rev-vdW-DF2 gives Al(iPr-amd)Cl adsorbed on Al/Cu-terminated η2-CuAl(001) (axes b < c < a) (iPr-amd: N,N'-diisopropylacetamidinate) a d(Al–N) in the adsorbate of 1.96 Å, a length of the longest C-N bond within the adsorbed species of 1.58 Å and a d(Al–Cl) in the adsorbate of 2.15 Å.